DFT results

| Compound | Symmetry | Theory | Result | experiment |
|---|---|---|---|---|
| Ta2Cr2C3 | R-3m | DFT-r2SCAN | mean ε2 of the transitions between bands from 800 to 2500 nm 46.1; mean absorption of a small sphere in water from 700 to 1350 nm 3.28 μm² per μm³; mean absorption of a small sphere in water from 400 to 700 nm 15.0 μm² per μm³ | - |
| Sc2MoO6 | P4_2/mnm | DFT-HSE06 | lattice thermal conductivity in its best direction at 300 K by the Boltzmann equation in HSE06 5.21 W/(m K); rise in the lattice thermal conductivity in HSE06 at 300 K with one isotope of each element 0.45 % | - |
| Sc9Cd3O2 | P-3m1 | DFT-r2SCAN | shear modulus 52 GPa; Young's modulus 129 GPa | - |
| ScTe | P6_3/mmc | DFT-r2SCAN | density 5.64 g/cm³; energy above competing phases 19 meV/atom; cohesive energy 4.47 eV/atom; states at Fermi level 0.59 per eV per atom | ScTe (hexagonal, P63/mmc): density = 5.65 g/cm³ (298 K) |
| Cd2MnTe3 | P3m1 | DFT-HSE06 | calculated band gap 1.94 eV | - |
| CsCu5Se3 | Pmma | DFT-r2SCAN | shear modulus 13 GPa; Young's modulus 34 GPa | - |
| Sb4Se2S | R-3m | r2SCAN+D4 | bulk modulus 32 GPa | - |
| Hf3AlC | Cmcm | r2SCAN+rVV10 | density 11.12 g/cm³; energy above competing phases -9 meV/atom; cohesive energy 7.03 eV/atom; states at Fermi level 0.48 per eV per atom | - |